MgYSc(001) surface (space group P4/nmm, tetragonal), 13.8 Å film | DFT-PBEsol | surface energy: 1.30 J/m2